| Crystal | Space group | Theory | Remark | ΔH_mix relative to SrYF5 (Immm) and BaYF5 (Immm) [meV atom⁻¹] |
|---|---|---|---|---|
| Y2SrBaF10 | C2/m | r2SCAN50 | doubtful: it includes the strain energy of another functional's geometry | -9.260 |